Simulation summary

Crystal; Symmetry; Case; Method; Remark; Calculated band gap [eV]; experiment
Cd3Sc3P3SeS2; Cm; -; DFT (PBEsol); -; 1.80; -
NaCuC2; #123; under biaxial strain of +2% in the (110) plane, other dimensions fixed; r2SCANh; -; 1.87; -
Rb2YScS4; #164; -; DFT (LDA); -; 1.85; -
CsCl-type MnPd; -; -; hybrid DFT (HSE06); not the ground state; 0.00; MnPd (P4/mmm): band gap 0 eV (metallic, no gap)